1. amorphous organosilicate dielectric (SiCOH) averaging 0.67 methyl groups per silicon atom (simulated as Si₂₇C₁₈O₄₅H₅₄), reaction Si-O + CH3OH → Si-OCH3 + H-O of one molecule with one Si-O bond, at one 1.62 Å bond picked as typical, with the attacked Si bonded to 4 O, and the leaving O to 2 Si at an angle of 145° to the bond: transition-state theory on r²SCAN+rVV10 (remark: not checked against measurements; the glass is a bond-switching model; no tunnelling or back reaction) log10(A/s⁻¹) at 900 °C (ZPE term included in A) 11.8